Q: What does DFT-PBEsol give for a neutral indium monovacancy (V_In) in rhombohedral InAlO3 (R3c, #161) (simulation box of 40 atoms)?
A: The mean outward shift of the defect site's first shell of neighbours is 0.142 Å and the largest shift of a host atom is 0.185 Å.

Task: estimate the rVV10 result for a neutral germanium monovacancy (V_Ge) (next to 3 Te and 1 Ti) in monoclinic HfTiGe2Te8 (Cm, #8) (simulation box of 36 atoms).
Answer: mean outward shift of the defect site's first shell of neighbours -0.072 Å and largest shift of a host atom 0.240 Å

Q: What does GFN1-xTB (tight binding) give for monoclinic GaAl3PSbAs2 (Pm, #6)?
A: The volume is 22.9 Å³ per atom.

Task: estimate the DFT-PBEsol result for a tetragonal Hf2TiN3(001) slab (I4/mmm, #139) (6.7 Å thin film).
Answer: theoretical band gap 0.00 eV

Task: estimate the DFT-PBEsol result for sodium at the potassium position (Na_K) (site 1 of 2) in rhombohedral KAuC2N2 (R-3, #148) (site fraction 1/6) (remark: doubtful: it includes the strain energy of another functional's geometry).
Answer: substitution energy 0.28 eV

Task: estimate the PBE+D3(BJ) result for a 2D sheet of trigonal HfTe2 (P-3m1, #164) (3-layer-thick film).
Answer: cleavage energy 0.54 J/m²

Q: What does DFT-PBEsol give for orthorhombic ordered ZnSe0.5Te0.5 (Pmn2_1, #31)?
A: The bulk modulus is 56 GPa.

Task: estimate the DFT-PBEsol result for tetragonal CsRbOs4O12 (I-4m2, #119).
Answer: lattice constant a 7.157 Å and lattice constant c 10.12 Å

Task: estimate the AM05 result for TiMoN2 (P-3m1).
Answer: density of states within about 0.2 eV of the Fermi level 0.266 states/eV per atom and mean Fermi velocity 3.726 10⁵ m/s

Task: estimate the DFT-PBEsol result for a neutral hafnium monovacancy (V_Hf) in tetragonal Ba2HfZrO6 (P4/mmm, #123) (simulation box of 40 atoms).
Answer: mean outward shift of the defect site's first shell of neighbours 0.110 Å and largest shift of a host atom 0.167 Å

Q: What does DFT (LDA) give for manganese at the cadmium position (Mn_Cd) (site 5 of 6) in trigonal Cd3S2Se (P3m1, #156) (site fraction 1/18)?
A: The largest spin moment on one atom is 4.604 μB.

Q: What does DFT (LDA) give for a (010) film of TaMo (about 9 Å thick ({110} on the underlying cubic axes), with W for the outermost Ta)?
A: The work function is 4.47 eV.

Q: What does DFT-PBEsol give for trigonal Si2CGe (P3m1, #156)?
A: The density of states within about 0.4 eV of the Fermi level is 0.196 states/eV per atom.

Q: What does HSE06@PBE give for a 2D sheet of ordered MoSe0.5S1.5?
A: The ionization energy is 5.83 eV.

Task: estimate the DFT-PBE result for the (100) surface of beta-Ga2O3 (C2/m) (5.9 Å film).
Answer: ionization energy 6.97 eV

Task: estimate the HSE06@PBE result for a ZB InP(110) slab (4.2 Å thin film).
Answer: electron affinity 3.39 eV
Experimentally, it has an electron affinity of 4.38 eV (single crystal, (110) face, photoelectric threshold minus gap).

Task: estimate the DFT (LDA) result for a neutral iodine-on-arsenic antisite (I_As) in hexagonal MoAsI (P6_3mc, #186) (24-atom simulation cell, with respect to the elemental phases) (remark: doubtful: it includes the strain energy of another functional's geometry).
Answer: formation energy -0.15 eV

Q: What does DFT (LDA) give for an orthorhombic TiMoSi4(110) slab (F222, #22) (4.0 Å thin film)?
A: The work function is 4.52 eV.

Q: What does DFT-PBE give for the (11-20) surface of NiFe (P-6m2) (6.2 Å film)?
A: The surface energy is 2.59 J/m².

Task: estimate the DFT-PBE result for the (100) surface of In4GaP5 (Imm2) (4.1 Å film).
Answer: theoretical band gap 1.82 eV
Experimentally, bulk Ga0.2In0.8P (alloy, F-43m) has a band gap of 1.54 eV (single crystal, 300 K, direct, absorption).

Task: estimate the rigid-ion Morse (force field) result for tetragonal ordered Ge0.5Si0.5O2 (I4_1md, #109).
Answer: volume 8.9 Å³ per atom

Q: What does DFT-PBEsol give for rhombohedral Cs2CdS2O6 (R-3m, #166)?
A: The static dielectric constant is 7.8.

Q: What does DFT-HSE06 give for a rhombohedral ordered KCl0.5Br0.5(11-20) slab (R-3m, #166) (8.8 Å thin film)?
A: The theoretical band gap is 5.30 eV.

Task: estimate the optB88-vdW result for tetragonal Ba2ZrTiO6 (P4/mmm, #123) (remark: doubtful: it includes the strain energy of another functional's geometry).
Answer: energy of mixing from BaTiO3 and BaZrO3 in the Pm-3m structure 9.168 meV/atom

Q: What does DFT (LDA) give for trigonal Hf2TiS3Se3 (P3m1, #156) (remark: doubtful: it includes the strain energy of another functional's geometry)?
A: The formation energy is -1.42 eV per atom.

Q: What does DFT-HSE06 give for a sheet of SnSb2Te4 (R-3m) (2 layers)?
A: The theoretical smallest direct gap is 0.660 eV.

Task: estimate the DFT (LDA) result for a monoclinic GaB2N2As(010) slab (Cm, #8) (7.5 Å thin film).
Answer: ionization energy 5.33 eV

Q: What does optB88-vdW give for a neutral magnesium-on-zinc antisite (Mg_Zn) in rhombohedral ordered Mg0.5Zn0.5O (R3m, #160) (28-atom simulation cell, with respect to the elemental phases) (remark: doubtful: it includes the strain energy of another functional's geometry)?
A: The formation energy is -2.61 eV.

Q: What does r2SCAN+D3(BJ) give for orthorhombic In5NP3As (Imm2, #44) (remark: doubtful: the gap is so narrow that the bands may be inverted)?
A: The hole mass (harmonic mean over directions) is 0.078 m_e.

Q: What does optB88-vdW give for the (001) surface of AuGa (Pnma) (12.9 Å film)?
A: The work function is 4.38 eV.

Task: estimate the revTPSS result for hexagonal TaMoSe4 (P-6m2, #187).
Answer: density of states within about 0.4 eV of the Fermi level 0.363 states/eV per atom

Q: What does DFT-PBEsol give for a trigonal GeSi2C2Sn(11-20) slab (P3m1, #156) (5.2 Å thin film)?
A: The electron affinity is 4.49 eV.